{"formula": "rock salt YS", "case": "r2SCAN structure", "xc": "r²SCAN with spin–orbit coupling + Boltzmann transport with a constant mean free path", "remark": "not checked against measurements", "transverse orbital magnetoresistance Δρ/ρ (averaged over three axes, with field times mean free path at 100 T nm) [%]": 0.52, "transverse orbital magnetoresistance Δρ/ρ (averaged over three axes, with field times mean free path at 1000 T nm) [%]": 10, "longitudinal orbital magnetoresistance Δρ/ρ (averaged over three axes, with field times mean free path at 100 T nm) [%]": 0.27, "longitudinal orbital magnetoresistance Δρ/ρ (averaged over three axes, with field times mean free path at 1000 T nm) [%]": 2.4}
{"formula": "hexagonal LuNiP", "sg": "P6_3/mmc", "case": "r2SCAN structure", "xc": "LAK + Boltzmann transport with a constant mean free path", "remark": "not checked against measurements", "transverse orbital magnetoresistance Δρ/ρ (averaged over three axes, with field times mean free path at 100 T nm) [%]": 0.39, "transverse orbital magnetoresistance Δρ/ρ (averaged over three axes, with field times mean free path at 1000 T nm) [%]": 12, "longitudinal orbital magnetoresistance Δρ/ρ (averaged over three axes, with field times mean free path at 100 T nm) [%]": 0.11, "longitudinal orbital magnetoresistance Δρ/ρ (averaged over three axes, with field times mean free path at 1000 T nm) [%]": 3.4}
{"formula": "rhombohedral RbGa7", "sg": "R-3m", "case": "r2SCAN structure", "xc": "r²SCAN + Boltzmann transport with a constant mean free path", "remark": "not checked against measurements", "transverse orbital magnetoresistance Δρ/ρ (averaged over three axes, with field times mean free path at 100 T nm) [%]": 3.0, "transverse orbital magnetoresistance Δρ/ρ (averaged over three axes, with field times mean free path at 1000 T nm) [%]": 81, "longitudinal orbital magnetoresistance Δρ/ρ (averaged over three axes, with field times mean free path at 100 T nm) [%]": 1.6, "longitudinal orbital magnetoresistance Δρ/ρ (averaged over three axes, with field times mean free path at 1000 T nm) [%]": 30}
{"formula": "orthorhombic Pd3Te2", "sg": "Cmcm", "case": "r2SCAN structure, axes a < c < b", "xc": "PBEsol + Boltzmann transport with a constant mean free path", "remark": "not checked against measurements", "transverse orbital magnetoresistance Δρ/ρ (averaged over three axes, with field times mean free path at 100 T nm) [%]": 2.7, "transverse orbital magnetoresistance Δρ/ρ (averaged over three axes, with field times mean free path at 1000 T nm) [%]": 63, "longitudinal orbital magnetoresistance Δρ/ρ (averaged over three axes, with field times mean free path at 100 T nm) [%]": 1.5, "longitudinal orbital magnetoresistance Δρ/ρ (averaged over three axes, with field times mean free path at 1000 T nm) [%]": 26}
{"formula": "hexagonal Zr5Sn3N", "sg": "P6_3/mcm", "case": "r2SCAN structure", "xc": "LAK + Boltzmann transport with a constant mean free path", "remark": "not checked against measurements", "transverse orbital magnetoresistance Δρ/ρ (averaged over three axes, with field times mean free path at 100 T nm) [%]": 4.3, "transverse orbital magnetoresistance Δρ/ρ (averaged over three axes, with field times mean free path at 1000 T nm) [%]": 110, "longitudinal orbital magnetoresistance Δρ/ρ (averaged over three axes, with field times mean free path at 100 T nm) [%]": 1.7, "longitudinal orbital magnetoresistance Δρ/ρ (averaged over three axes, with field times mean free path at 1000 T nm) [%]": 23}
{"formula": "orthorhombic ScNiB4", "sg": "Pbam", "case": "r2SCAN structure, axes c < a < b", "xc": "PBEsol + Boltzmann transport with a constant mean free path", "remark": "not checked against measurements", "transverse orbital magnetoresistance Δρ/ρ (averaged over three axes, with field times mean free path at 100 T nm) [%]": 2.5, "transverse orbital magnetoresistance Δρ/ρ (averaged over three axes, with field times mean free path at 1000 T nm) [%]": 63, "longitudinal orbital magnetoresistance Δρ/ρ (averaged over three axes, with field times mean free path at 100 T nm) [%]": 1.4, "longitudinal orbital magnetoresistance Δρ/ρ (averaged over three axes, with field times mean free path at 1000 T nm) [%]": 24}
{"formula": "Ni3ZnB2", "sg": "C2/m", "case": "r2SCAN structure, axes b < c < a", "xc": "LAK + Boltzmann transport with a constant mean free path", "remark": "not checked against measurements", "transverse orbital magnetoresistance Δρ/ρ (averaged over three axes, with field times mean free path at 100 T nm) [%]": 1.2, "transverse orbital magnetoresistance Δρ/ρ (averaged over three axes, with field times mean free path at 1000 T nm) [%]": 36, "longitudinal orbital magnetoresistance Δρ/ρ (averaged over three axes, with field times mean free path at 100 T nm) [%]": 0.69, "longitudinal orbital magnetoresistance Δρ/ρ (averaged over three axes, with field times mean free path at 1000 T nm) [%]": 19}
{"formula": "orthorhombic Pd2Tl", "sg": "Pnma", "case": "r2SCAN structure, axes b < a < c", "xc": "PBEsol + Boltzmann transport with a constant mean free path", "remark": "not checked against measurements", "transverse orbital magnetoresistance Δρ/ρ (averaged over three axes, with field times mean free path at 100 T nm) [%]": 2.3, "transverse orbital magnetoresistance Δρ/ρ (averaged over three axes, with field times mean free path at 1000 T nm) [%]": 51, "longitudinal orbital magnetoresistance Δρ/ρ (averaged over three axes, with field times mean free path at 100 T nm) [%]": 1.6, "longitudinal orbital magnetoresistance Δρ/ρ (averaged over three axes, with field times mean free path at 1000 T nm) [%]": 30}
{"formula": "monoclinic Sc3OsC4", "sg": "C2/m", "case": "r2SCAN structure, axes b < c < a", "xc": "HSE06 + Boltzmann transport with a constant mean free path", "remark": "not checked against measurements", "transverse orbital magnetoresistance Δρ/ρ (averaged over three axes, with field times mean free path at 100 T nm) [%]": 1.9, "transverse orbital magnetoresistance Δρ/ρ (averaged over three axes, with field times mean free path at 1000 T nm) [%]": 52, "longitudinal orbital magnetoresistance Δρ/ρ (averaged over three axes, with field times mean free path at 100 T nm) [%]": 1.1, "longitudinal orbital magnetoresistance Δρ/ρ (averaged over three axes, with field times mean free path at 1000 T nm) [%]": 20}
{"formula": "D024 TiPt3", "sg": "P63/mmc", "case": "r2SCAN structure", "xc": "LAK + Boltzmann transport with a constant mean free path", "remark": "not checked against measurements", "transverse orbital magnetoresistance Δρ/ρ (averaged over three axes, with field times mean free path at 100 T nm) [%]": 3.2, "transverse orbital magnetoresistance Δρ/ρ (averaged over three axes, with field times mean free path at 1000 T nm) [%]": 93, "longitudinal orbital magnetoresistance Δρ/ρ (averaged over three axes, with field times mean free path at 100 T nm) [%]": 0.74, "longitudinal orbital magnetoresistance Δρ/ρ (averaged over three axes, with field times mean free path at 1000 T nm) [%]": 9.8}
{"formula": "orthorhombic YNiGe3", "sg": "Cmmm", "case": "r2SCAN structure, axes a < c < b", "xc": "r²SCAN + Boltzmann transport with a constant mean free path", "remark": "not checked against measurements", "transverse orbital magnetoresistance Δρ/ρ (averaged over three axes, with field times mean free path at 100 T nm) [%]": 2.4, "transverse orbital magnetoresistance Δρ/ρ (averaged over three axes, with field times mean free path at 1000 T nm) [%]": 63, "longitudinal orbital magnetoresistance Δρ/ρ (averaged over three axes, with field times mean free path at 100 T nm) [%]": 0.93, "longitudinal orbital magnetoresistance Δρ/ρ (averaged over three axes, with field times mean free path at 1000 T nm) [%]": 17}
{"formula": "LuSi", "sg": "Cmcm", "case": "r2SCAN structure, axes c < a < b", "xc": "PBEsol + Boltzmann transport with a constant mean free path", "remark": "not checked against measurements", "transverse orbital magnetoresistance Δρ/ρ (averaged over three axes, with field times mean free path at 100 T nm) [%]": 0.61, "transverse orbital magnetoresistance Δρ/ρ (averaged over three axes, with field times mean free path at 1000 T nm) [%]": 30, "longitudinal orbital magnetoresistance Δρ/ρ (averaged over three axes, with field times mean free path at 100 T nm) [%]": 0.32, "longitudinal orbital magnetoresistance Δρ/ρ (averaged over three axes, with field times mean free path at 1000 T nm) [%]": 15}